First-principles data

Task: estimate the transition-state theory on HSE06-D3(BJ)//r2SCAN+rVV10 result for Mo(CO)6 adsorbed on clean amorphous HfO<sub>2</sub> (1.19 nm² periodic slab model) (remark: not checked against measurements; one patch of a glass that a learned potential made).
Answer: Arrhenius E<sub>a</sub> for molecular desorption at 250 °C 1.10 eV, decadic logarithm of the molecular desorption rate constant in s⁻¹ at 150 °C 4.4, decadic logarithm of the molecular desorption rate constant in s⁻¹ at 250 °C 7.0, decadic logarithm of the molecular desorption rate constant in s⁻¹ at 350 °C 8.7 and decadic logarithm of the molecular desorption rate constant in s⁻¹ at 450 °C 9.9

Q: What does transition-state theory on optB88-vdW//r2SCAN+rVV10 give for the reaction [CH3O3S]* + Ru(tmm)(CO)3 → [CH3O3S]Ru(tmm)(CO)2* + CO (Ru(tmm)(CO)3 = tricarbonyl(trimethylenemethane)ruthenium) at a full inhibitor layer of methanesulfonic acid (bound by MeSO3H → CH3SO3* + ½ H2; 5.6 per nm²), less one molecule per cell, on bare TiN(100) (1.78 nm² cell, gas at 10 Pa) (remark: not checked against measurements; from a constrained structure, not a true saddle; its electronic state is in doubt; with estimated vibrations)?
A: The log10 of the site-normalized net reaction rate in s⁻¹ at 150 °C, with competing channels neglected is -14.6, the log10 of the site-normalized net reaction rate in s⁻¹ at 250 °C, with competing channels neglected is -12.2 and the log10 of the site-normalized net reaction rate in s⁻¹ at 350 °C, with competing channels neglected is -10.6.

Q: What does rev-vdW-DF2//r2SCAN+rVV10 give for the reaction RuCpEt(CO)2 → Ru(C5H5)Et(CO)* + CO (RuCpEt(CO)2 = dicarbonyl(cyclopentadienyl)(ethyl)ruthenium) at a full inhibitor layer of bis(dimethylamino)dimethylsilane (bound by SiMe2(NMe2)2 + H* → SiC4H12N* + C2H7N; 2.1 per nm²) on a-SiO<sub>2</sub> slab with 4.1 surface OH per nm² (1.45 nm² periodic slab model) (remark: not checked against measurements; from a constrained structure, not a true saddle; one patch of a glass that a learned potential made; the slab has a lower form)?
A: The E<sub>TS</sub> − E(separated reactants) is 2.29 eV, the activation energy E<sub>a</sub> referenced to the adsorbed state is 3.01 eV and the E<sub>TS</sub>(inhibited) − E<sub>TS</sub>(uninhibited), each at its best site is 0.88 eV.

Q: What does transition-state theory on rev-vdW-DF2//r2SCAN+rVV10 give for the reaction [C4H11O3P]* + Mo(cht)(CO)3 → [C4H11O3P]Mo(cht)(CO)2* + CO (Mo(cht)(CO)3 = tricarbonyl(cycloheptatriene)molybdenum) at a full inhibitor layer of butylphosphonic acid (bound by BuPO3H2 → PC4H10O3* + ½ H2; 5.4 per nm²) on bare W(110) slab (1.48 nm² supercell, gas pressure 10 Pa) (remark: not checked against measurements; from a constrained structure, not a true saddle; the final products' energy is unknown; with estimated vibrations)?
A: The log10 of the site-normalized net reaction rate in s⁻¹ at 150 °C, with competing channels neglected is -73.6, the log10 of the site-normalized net reaction rate in s⁻¹ at 250 °C, with competing channels neglected is -60.4 and the log10 of the site-normalized net reaction rate in s⁻¹ at 350 °C, with competing channels neglected is -51.4.